Calculated properties

In-Ga-O in the amorphous phase (In:Ga at. ratio 1:2), O atom (bonded to 2 In and 2 Ga; 2.46 Å from the defect) at an O vacancy holding one H (charge -1; as H on metal; the missing O was bonded to 1 In and 2 Ga; nearest metals Ga at 1.6 Å, In at 1.7 Å, Ga at 2.1 Å, Ga at 3.2 Å and Ga at 3.8 Å) by r²SCAN (remark: not checked against measurements; a learned potential made the glass; metals trap two of the electrons, and in HSE06 such forms are almost never as stable as charge +1; without the cell's charged background, about 0.2 eV higher per unit of positive charge; with the core hole its sign may differ) => O 1s binding energy shift in the initial-state approximation, relative to the O mean in the pristine film -0.32 eV, ΔE_B(O 1s, initial state) with respect to the same site in the defect-free cell -0.23 eV
Ga2O3 in the amorphous phase, O atom (bonded to 3 Ga; 3.15 Å from the defect) at an O vacancy holding one H (charge +1; as H on metal; the missing O was bonded to 3 Ga; nearest metals Ga at 1.9 Å, Ga at 2.2 Å, Ga at 2.2 Å, Ga at 3.2 Å and Ga at 3.4 Å) by r²SCAN (remark: not checked against measurements; a learned potential made the glass; without the cell's charged background, about 0.2 eV higher per unit of positive charge; with the core hole its sign may differ) => O 1s binding energy shift in the initial-state approximation, relative to the O mean in the pristine film 0.06 eV, ΔE_B(O 1s, initial state) with respect to the same site in the defect-free cell -0.20 eV